Within r2SCAN+rVV10, Cs2NaYBr6 [P21/c] is found to have a quadrupole coupling size (Na) of 0.058 MHz, a highest NQR line (Na) of 0.029 MHz, a field gradient Vzz (Y) of 0.13 ×10²¹ V/m² and a field gradient's asymmetry (Y) of 0.53.
CsK2GaBi2 [Ibam] was studied in r2SCAN+rVV10, where its quadrupole coupling size (K) equals 3.30 MHz, its highest NQR line (K) equals 1.66 MHz, its field gradient Vzz (Ga) equals 0.86 ×10²¹ V/m², its field gradient's asymmetry (Ga) equals 0.34, its quadrupole coupling size (Ga) equals 3.55 MHz and its highest NQR line (Ga) equals 1.81 MHz.
Within r2SCAN+U, Ba2LaCrO6 [C2/m] is found to have a quadrupole coupling size (La) of 21.9 MHz, a highest NQR line (La) of 4.53 MHz, a field gradient Vzz (Cr) of 9.15 ×10²¹ V/m², a field gradient's asymmetry (Cr) of 0.56, a quadrupole coupling size (Cr) of 33.2 MHz and a highest NQR line (Cr) of 17.4 MHz.
Within r2SCAN, Zr2RuRh [P4/mmm] is found to have a quadrupole coupling size (Ru) of 22.4 MHz, a highest NQR line (Ru) of 6.71 MHz, a field gradient Vzz (Rh) of 0.92 ×10²¹ V/m² and a field gradient's asymmetry (Rh) of 0.00.
LaRuSb2 [P4/nmm] was studied in r2SCAN+rVV10, where its quadrupole coupling size (Ru) equals 0.591 MHz and its highest NQR line (Ru) equals 0.177 MHz.
Within r2SCAN+rVV10, C12H12N4NiO4 [Fddd] is found to have a quadrupole coupling size (O) of 6.52 MHz and a highest NQR line (O) of 1.81 MHz.
IrVI6 [P-31m] was studied in r2SCAN+U+rVV10, where its quadrupole coupling size (I) equals 965 MHz and its highest NQR line (I) equals 257 MHz.
Within r2SCAN+U, CoCr(PO4)2 [P21/m] is found to have a quadrupole coupling size (Cr) of 14.4 MHz and a highest NQR line (Cr) of 7.29 MHz.
Within r2SCAN, BaCuO2Cl [Cmcm] is found to have a quadrupole coupling size (Cu) of 69.3 MHz, a highest NQR line (Cu) of 34.7 MHz, a field gradient Vzz (O) of -11.3 ×10²¹ V/m², a field gradient's asymmetry (O) of 0.07, a quadrupole coupling size (O) of 6.98 MHz and a highest NQR line (O) of 2.09 MHz.
Within r2SCAN, La2RuAuN [P4/mmm] is found to have a quadrupole coupling size (Ru) of 237 MHz, a highest NQR line (Ru) of 71.1 MHz, a field gradient Vzz (N) of -3.12 ×10²¹ V/m², a field gradient's asymmetry (N) of 0.00, a quadrupole coupling size (N) of 1.54 MHz and a highest NQR line (N) of 1.16 MHz.
NaCoTiSe3 [P21/m] was studied in r2SCAN, where its quadrupole coupling size (Co) equals 25.6 MHz, its highest NQR line (Co) equals 5.19 MHz, its field gradient Vzz (Ti) equals -1.72 ×10²¹ V/m², its field gradient's asymmetry (Ti) equals 0.04, its quadrupole coupling size (Ti) equals 10.3 MHz and its highest NQR line (Ti) equals 2.20 MHz.
Within r2SCAN+rVV10, CuInSb2Se5 [Cmc21] is found to have a quadrupole coupling size (In) of 184 MHz and a highest NQR line (In) of 30.4 MHz.
Zr2ZnSb3 [P-4m2] was studied in r2SCAN, where its quadrupole coupling size (Zn) equals 1.64 MHz and its highest NQR line (Zn) equals 0.491 MHz.
Sr2MgAu4Ga3 [P-4m2] was studied in r2SCAN, where its quadrupole coupling size (Mg) equals 2.27 MHz and its highest NQR line (Mg) equals 0.680 MHz.
Within r2SCAN, Ba2AgTaO6 [Fm-3m] is found to have a quadrupole coupling size (O) of 5.14 MHz and a highest NQR line (O) of 1.54 MHz.
Mn2Ni9In [P4/mmm] was studied in r2SCAN, where its quadrupole coupling size (In) equals 17.5 MHz and its highest NQR line (In) equals 2.91 MHz.
SrSc2S4 [Cmcm] was studied in r2SCAN, where its quadrupole coupling size (Sc) equals 14.5 MHz and its highest NQR line (Sc) equals 3.06 MHz.
zavaritskite (BiOF) [P4/nmm] was studied in r2SCAN, where its quadrupole coupling size (O) equals 0.536 MHz, its highest NQR line (O) equals 0.161 MHz, its field gradient Vzz (F) equals 1.37 ×10²¹ V/m² and its field gradient's asymmetry (F) equals 0.00.
LiBi(BO3)2 [R-3] was studied in r2SCAN, where its quadrupole coupling size (Bi) equals 22.0 MHz, its highest NQR line (Bi) equals 3.67 MHz, its field gradient Vzz (B) equals 3.15 ×10²¹ V/m², its field gradient's asymmetry (B) equals 0.00, its quadrupole coupling size (B) equals 3.09 MHz and its highest NQR line (B) equals 1.54 MHz.
Sc2CrTeO8 [Cmmm] was studied in r2SCAN, where its quadrupole coupling size (Cr) equals 45.2 MHz, its highest NQR line (Cr) equals 22.6 MHz, its field gradient Vzz (Te) equals 6.21 ×10²¹ V/m² and its field gradient's asymmetry (Te) equals 0.54.
K3LaBi2Te6 [C2/m] was studied in r2SCAN+rVV10, where its quadrupole coupling size (Bi) equals 33.3 MHz and its highest NQR line (Bi) equals 5.56 MHz.
LaPdSn3 [I4mm] was studied in r2SCAN, where its quadrupole coupling size (Pd) equals 28.9 MHz and its highest NQR line (Pd) equals 8.66 MHz.
CaRu4Sn6 [I-42m] was studied in r2SCAN, where its quadrupole coupling size (Ru) equals 64.1 MHz and its highest NQR line (Ru) equals 18.7 MHz.
Within r2SCAN, Li3GdSb2 [P-3m1] is found to have a quadrupole coupling size (Sb) of 13.4 MHz and a highest NQR line (Sb) of 4.03 MHz.
Nb2PtSe4S2 [C2/m] was studied in r2SCAN+rVV10, where its quadrupole coupling size (S) equals 11.2 MHz and its highest NQR line (S) equals 5.59 MHz.
beta-Ca3N2 was studied in r2SCAN, where its quadrupole coupling size (N) equals 0.485 MHz and its highest NQR line (N) equals 0.364 MHz.
BaCaCdBi2 [Cmc21] was studied in r2SCAN+rVV10, where its quadrupole coupling size (Ca) equals 1.02 MHz, its highest NQR line (Ca) equals 0.219 MHz, its field gradient Vzz (Cd) equals 4.74 ×10²¹ V/m² and its field gradient's asymmetry (Cd) equals 0.53.
C6H3ClF3NO [P21/c] was studied in r2SCAN+rVV10, where its quadrupole coupling size (N) equals 1.83 MHz, its highest NQR line (N) equals 1.74 MHz, its field gradient Vzz (Cl) equals 36.4 ×10²¹ V/m², its field gradient's asymmetry (Cl) equals 0.13, its quadrupole coupling size (Cl) equals 71.9 MHz and its highest NQR line (Cl) equals 36.0 MHz.
Within r2SCAN, ZrPd6Zn [P4/mmm] is found to have a quadrupole coupling size (Zn) of 0.780 MHz and a highest NQR line (Zn) of 0.234 MHz.
Cs2AlTe3O12 [R-3m] was studied in r2SCAN, where its quadrupole coupling size (Al) equals 1.29 MHz, its highest NQR line (Al) equals 0.386 MHz, its field gradient Vzz (Te) equals -20.2 ×10²¹ V/m² and its field gradient's asymmetry (Te) equals 0.21.
Cs2ReIBr5 [I4mm] was studied in r2SCAN+rVV10, where its quadrupole coupling size (Re) equals 54.3 MHz, its highest NQR line (Re) equals 16.3 MHz, its field gradient Vzz (I) equals 50.7 ×10²¹ V/m², its field gradient's asymmetry (I) equals 0.00, its quadrupole coupling size (I) equals 843 MHz and its highest NQR line (I) equals 253 MHz.
Rb4CuCd3F12 [I4/mmm] was studied in r2SCAN+U, where its quadrupole coupling size (Cu) equals 161 MHz and its highest NQR line (Cu) equals 80.7 MHz.